{"formula": "amorphous InGaZnO4", "case": "H atom (neighbours Zn at 1.67 Å (which has 2 O), Zn at 1.75 Å (4 O); nearest O at 2.66 and 2.82 Å; H at 1.80 Å) at an O vacancy holding two H (charge +1; as two H on metals; the missing O was bonded to 1 Ga and 2 Zn; nearest metals Zn at 1.7 Å, Zn at 2.6 Å, Ga at 3.5 Å, Zn at 3.5 Å and Zn at 3.5 Å)", "xc": "LAK on r2SCAN geometries", "remark": "a learned potential made the glass; this form is never the stable one in HSE06", "¹H Fermi contact hyperfine coupling [MHz]": 477, "smallest-magnitude eigenvalue of the ¹H hyperfine matrix [MHz]": 472, "intermediate-magnitude principal value of the ¹H hyperfine tensor [MHz]": 475, "¹H hyperfine interaction along the principal axis of strongest coupling [MHz]": 483}
{"formula": "initially bare α-quartz SiO2(0001), closed by siloxane bridges, after replacing 4.9 O per nm² by 2 F each", "case": "1.44 nm² cell", "xc": "r2SCAN+rVV10", "remark": "a rebuilt layer, which a real surface needn't reach", "shift of the vacuum level from the unmodified surface, relative to the potential deep in the slab [eV]": 0.56}